Computed values

reduced-density amorphous InGaZnO4 (ρ = 4.75 g cm⁻³), Zn atom (with a share of the trapped electrons; neighbours O at 1.93, 1.94 and 2.03 Å; nearest metal In at 2.64 Å; 1.99 Å from the defect) at an O vacancy holding one H (charge -1; as H on metal; the missing O was bonded to 1 In, 1 Ga and 1 Zn; nearest metals In at 2.0 Å, Zn at 2.0 Å, Ga at 2.0 Å, Ga at 3.0 Å and Zn at 3.7 Å) by LAK ΔSCF on r2SCAN geometries (remark: not checked against measurements; a learned potential made the glass; it may ionize in a larger cell; metals trap two of the electrons, and in HSE06 such forms are almost never as stable as charge +1; without the cell's charged background, about 0.2 eV higher per unit of positive charge) → Zn 2p core-level binding energy shift relative to the Zn average in the defect-free film -0.91 eV
silanol-terminated SiO2 (α-cristobalite, (101) face) with 4.9 single ≡Si–OH sites per nm², surface O atom (bonded to Si, and to Si of the adsorbate; level with the adsorbate-free surface's top heavy atom) beside the adsorbed product of the step O-H* + SiH2I2 → O-SiH2I* + HI, coverage 0.61 per nm² by PBEsol ΔSCF on r2SCAN+rVV10 geometries (remark: its lab check passed, but had no case like this; the product may have lower forms) → O 1s BE (vs. E_vac of the adsorbate-free surface, one-point calibration to experiment) 538.05 eV, O 1s relative binding energy (substrate line set to zero) 0.10 eV